DFT results

## LuSbO4 in I41/a
HISS results
calculated lowest direct band-gap energy E_dir: 5.588 eV

## NbWSiC3 in P3m1, #156, +1.6% isotropic strain within the (10-10) plane
PET-OMat-S (machine-learned potential) results
energy difference ΔE with respect to the unstrained lattice: 6.795 meV atom⁻¹
mean in-plane stress σ∥ (positive = tensile): 5.654 GPa

## Y3Sc2InN6 in C2/m, #12
r2SCAN0 results
calculated Eg: 2.63 eV

## Sb4Se3 in R-3m, #166
LDA results
enthalpy of formation: -0.18 eV per atom

## TiHfMoSi6 in P2
MACE-MPA-0 (machine-learned potential) results
enthalpy of formation: -0.48 eV per atom

## Li2PbTe3 in Imm2, #44
HSE results
mean atomic volume: 33.4 A^3/atom

## SnHfO3 in R3m
BLYP results
lowest optical-branch frequency at the BZ center (negative for an imaginary mode): 107.0 cm⁻¹

## SrAuGa2Sn in Imm2
r²SCAN results
D(E) averaged from about 0.2 eV below to about 0.2 eV above EF: 0.277 states/eV per atom
orientationally averaged unscreened plasma frequency: 4.673 eV
directionally averaged resistivity–mean free path product: 19.34 10⁻¹⁶ Ω m²

## AuAsSe in Cm, #8, at the lattice parameters of AuAsTe
rVV10 results
remark: without LO-TO splitting
maximum zone-center phonon frequency (no LO-TO splitting): 217 cm⁻¹

## MgAl2Te4 in R-3m
PBEsol+D3 results
bulk modulus B: 32 GPa

## LaPd4Zn in Cmmm, #65, -4.5% (100) biaxial strain, out-of-plane dimension fixed
SCAN results
D(E) averaged from about 0.2 eV below to about 0.2 eV above EF: 0.330 states/eV per atom

## TaMo3Se7Te in P3m1, #156, at 1.5 GPa
r2SCAN+D3(BJ) results
lowest optical-branch frequency at the BZ center (negative for an imaginary mode): 19.02 cm⁻¹

## AgScGeS4 in I-4
GGA-PBEsol results
lowest optical-branch frequency at the BZ center (negative for an imaginary mode): 43.86 cm⁻¹
average ε∞: 6.438
zero-frequency electronic refractive index (directional average): 2.537

## Li2AlF6 in P-3m1, #164
SevenNet-l3i5 (machine-learned potential) results
mean atomic volume: 18.4 A^3/atom

## Ta2RhAu3 in Pm, #6
r2SCAN+D3(BJ)-ATM results
D(E) averaged from about 0.4 eV below to about 0.4 eV above EF: 0.630 states/eV per atom
mixing energy relative to TaRh2 and TaAu2 in the Cmcm structure: 29.31 meV atom⁻¹

## CrMn2Ga in Fm-3m, #225
AM05 results
remark: doubtful; without LO-TO splitting
maximum zone-center phonon frequency (no LO-TO splitting): 288 cm⁻¹

## Ba3MgGe2 in Pn-3m, #224
r²SCAN results
D(E) averaged from about 0.4 eV below to about 0.4 eV above EF: 0.583 states/eV per atom

## WTe3Se8 in R-3m, #166, at 3 GPa
rVV10 results
mean atomic volume: 26.2 A^3/atom

## NaGeCl3 in R3c, #161, +2.25% isotropic strain within the (0001) plane
HSE results
calculated Eg: 4.95 eV

## Rh3CuGa2 in P-3m1
LDA results
remark: doubtful: it includes the strain energy of another functional's geometry
enthalpy of formation: -0.53 eV per atom

## Cd2Zn4S3Te3 in P3m1, #156
SG4 results
enthalpy of formation: -0.43 eV per atom

## RbIrS2 in R-3m, #166
GGA-PBEsol results
remark: without LO-TO splitting
maximum zone-center phonon frequency (no LO-TO splitting): 342 cm⁻¹

## Ca4N2HCl in R-3m, #166
GGA-PBEsol results
enthalpy of formation: -1.27 eV per atom

## LiTlS in P4/nmm, #129
r2SCAN+rVV10 results
enthalpy of formation: -0.98 eV per atom

## Li4ZrS4 in I-42m, #121
HSE12s results
mean atomic volume: 21.9 A^3/atom

## ZrSiNbN3 in P3m1
vdW-DF3-opt1 results
D(E) averaged from about 0.2 eV below to about 0.2 eV above EF: 0.288 states/eV per atom

## Cd5ZnSTe5 in P3m1, #156
PET-OMat-S (machine-learned potential) results
G_VRH: 14.23 GPa
VRH-averaged elastic modulus E: 37.86 GPa
single-crystal elastic constant C11: 56.24 GPa
single-crystal elastic constant C12: 29.58 GPa
single-crystal elastic constant C13: 23.71 GPa
single-crystal elastic constant C33: 67.87 GPa

## KC in P-62m
HSE results
calculated lowest direct band-gap energy E_dir: 4.915 eV

## ZrTiO4 in C2, #5
G0W0+BSE results
binding energy of the first direct exciton: 0.622 eV
excitation energy of the lowest-lying bright excitonic state: 4.072 eV
refractive index at 589 nm including excitonic effects: 2.296
measured: ZrTiO4 (Pbcn): refractive index = 2.2 (film, at 500 nm)

## TiCr2 in Fd-3m, #227, shear strain of +1.12% between the [001] and [110] directions
HSE12 results
lowest optical-branch frequency at the BZ center (negative for an imaginary mode): 246.8 cm⁻¹

## WTi3C4 in P-6m2, #187
PET-OMAD-S (machine-learned potential) results
enthalpy of formation: -0.21 eV per atom

## InGa5P5Sb in P3m1, #156
r2SCAN+SOC results
mean atomic volume: 22.5 A^3/atom